r2SCAN meta-GGA predicts that Si occupying Al sites at a symmetric tilt boundary in CsCl-type RuAl (Σ = 5, boundary plane (310), tilt axis [001]) (solute coverage 1.18 atoms/nm²) has a d$_{min}$(Si-Ru) of 2.35 Å, a d$_{min}$(Si-Al) of 2.77 Å, a q$_{Bader}$(Si solute) of 0.72 e and a GB expansion along the plane normal, referenced to the clean GB of -0.02 Å.